Computed values

3C-SiC (No. 216), Ag$_{Si}$ defect, net spin 3 μB at charge 0 and 2 μB at charge -1 / r2SCAN + one-dimensional multiphonon theory with HSE06 coupling (remark: the spin is unsure; the carrier changes its orbital on the way; from an extrapolated curve; other routes probably dominate; such values missed their lab check badly, and real capture can be far faster) / direct multiphonon-emission cross section for valence-band hole capture at 300 K, q = -1 4.1e-20 cm²
HfO$_{2}$ (No. 29), Si$_{Hf}$ defect, net spin 1 μB at charge +1 and 0 μB at charge 0 / r2SCAN + one-dimensional multiphonon theory with HSE06 coupling (remark: from an extrapolated curve; such values missed their lab check badly, and real capture can be far faster) / direct multiphonon-emission cross section for valence-band hole capture at 300 K, q = 0 1.9e-17 cm²
GaN, S$_{N}$-V$_{Ga}$ complex, net spin 2 μB at charge 0 and 1 μB at charge -1 / HISS + one-dimensional multiphonon theory with HSE06 coupling (remark: from an extrapolated curve; such values missed their lab check badly, and real capture can be far faster) / direct non-radiative multiphonon capture cross-section for electrons at 300 K, defect initially in charge state 0 3.8e-22 cm²
AlN, Pd$_{Al}$ defect, net spin 1 μB at charge -2 and 0 μB at charge -3 / r2SCAN + one-dimensional multiphonon theory with HSE06 coupling (remark: the carrier changes its orbital on the way; such values missed their lab check badly, and real capture can be far faster) / direct non-radiative multiphonon capture cross-section for electrons at 300 K, defect initially in charge state -2 2e-20 cm²
sapphire (Al$_{2}$O$_{3}$), Ge$_{Al}$-V$_{O}$ complex, net spin 0 μB at charge +1 and 1 μB at charge 0 / r2SCAN + one-dimensional multiphonon theory with HSE06 coupling (remark: other routes probably dominate; depends on where the coupling is taken; such values missed their lab check badly, and real capture can be far faster) / direct non-radiative multiphonon capture cross-section for electrons at 300 K, defect initially in charge state +1 1.7e-15 cm²
cubic Y$_{2}$O$_{3}$, Si$_{Y}$ defect, on the Y site with 6 O neighbours at a mean 2.28 Å, net spin 0 μB at charge -1 and 1 μB at charge -2, in a metastable form at charge -1 / HSE06 + one-dimensional multiphonon theory (remark: it has rearranged away from the named sites; other routes probably dominate; such values missed their lab check badly, and real capture can be far faster) / direct non-radiative multiphonon capture cross-section for electrons at 300 K, defect initially in charge state -1 5.8e-19 cm² / direct non-radiative multiphonon capture cross-section for electrons at 150 K, defect initially in charge state -1 1.9e-19 cm² / direct non-radiative multiphonon capture cross-section for electrons at 450 K, defect initially in charge state -1 8.8e-19 cm² / electron trapping coefficient at 300 K via direct multiphonon emission, trap charge state -1 prior to capture 9.4e-12 cm³/s / apparent activation energy for thermally activated electron capture, from σ$_{n}$(T) near 300 K, capture at charge -1 0.03 eV
beta-Ga$_{2}$O$_{3}$ (No. 12), Zr$_{Ga}$-V$_{Ga}$ complex, on the Ga site with 4 O neighbours at a mean 1.84 Å and the Ga site with 4 O neighbours at a mean 1.84 Å, net spin 1 μB at charge -1 and 0 μB at charge -2, in a metastable form at charge -1 / HISS + one-dimensional multiphonon theory with HSE06 coupling (remark: it has rearranged away from the named sites; one charge is never the lowest (negative U); such values missed their lab check badly, and real capture can be far faster) / direct non-radiative multiphonon capture cross-section for electrons at 300 K, defect initially in charge state -1 1.8e-22 cm²
anatase TiO2 (I41/amd), vacancy of Ti, net spin 1 μB at charge -3 and 0 μB at charge -4 / r2SCAN + one-dimensional multiphonon theory with HSE06 coupling (remark: one charge is never the lowest (negative U); the host also self-traps holes; from an extrapolated curve; near or past the s-wave limit, so it only shows fast capture; such values missed their lab check badly, and real capture can be far faster) / direct multiphonon-emission cross section for valence-band hole capture at 300 K, q = -4 1.6e-14 cm²
rutile GeO2 (P42/mnm), vacancy of Ge, net spin 2 μB at charge -2 and 1 μB at charge -3 / HSE06 + one-dimensional multiphonon theory (remark: the carrier changes its orbital on the way; from an extrapolated curve; such values missed their lab check badly, and real capture can be far faster) / direct non-radiative multiphonon capture cross-section for electrons at 300 K, defect initially in charge state -2 1.9e-19 cm² / direct non-radiative multiphonon capture cross-section for electrons at 150 K, defect initially in charge state -2 3e-20 cm² / direct non-radiative multiphonon capture cross-section for electrons at 450 K, defect initially in charge state -2 4.6e-19 cm² / electron trapping coefficient at 300 K via direct multiphonon emission, trap charge state -2 prior to capture 4.3e-12 cm³/s / apparent activation energy for thermally activated electron capture, from σ$_{n}$(T) near 300 K, capture at charge -2 0.06 eV